PBEsol gives Ni<sub>2</sub>VZn (P4/mmm, tetragonal) (with the lattice vectors of VRu<sub>2</sub>Zn) a magnetic moment per atom of 0.29 μ_B/atom.

B1WC gives OsHBr6 (C2/m) (at 2 GPa) a max. atomic spin moment m<sub>s</sub> of 1.794 μB.

LDA gives CuNbRuTa (P2/m, monoclinic) a formation enthalpy of -0.04 eV/atom.

PET-OMat-S (machine-learned potential) predicts that Mo<sub>9</sub>TaTi<sub>2</sub> (Immm, orthorhombic) has a formation enthalpy of -0.13 eV/atom.

r2SCAN+rVV10 gives HfSeTe (P3m1) (remark: without LO-TO splitting) a maximum zone-center phonon frequency (no LO-TO splitting) of 204 cm^-1.

PBEsol predicts that L12 Ni<sub>3</sub>Pd (remark: without LO-TO splitting) has a maximum zone-center phonon frequency (no LO-TO splitting) of 276 cm^-1.

HSE06 predicts that Mo<sub>3</sub>TaW<sub>2</sub> (Cmm2, orthorhombic) has a computed band gap of 0.00 eV.

PET-OMat-S (machine-learned potential) gives Ga<sub>2</sub>In<sub>4</sub>NPSb<sub>4</sub> (Pmm2, orthorhombic) a formation enthalpy of 0.01 eV/atom.

HSE06 gives MgIrCuAl (F-43m) a compression modulus of 145 GPa.

PBEsol predicts that AlB<sub>4</sub>Sc (P6/mmm, hexagonal) (superlattice, 1/1 stacking) has a c<sub>33</sub> of 404.7 GPa, a c<sub>44</sub> of 54.61 GPa, a free-carrier plasma energy averaged over all directions of 5.741 eV, a ħω_p,ab of 4.973 eV, a bare c-axis plasma frequency ω<sub>p</sub>,c of 7.031 eV and a direction-averaged ρλ of 11.81 10⁻¹⁶ Ω m².

v2-sregTM predicts that CuAl2Se3I (Cm) has a conduction-band effective mass of 0.20 m_0.

PBEsol gives Al<sub>2</sub>As<sub>6</sub>GaIn<sub>3</sub> (P-4m2, tetragonal) a V/N of 25.3 Å³/atom.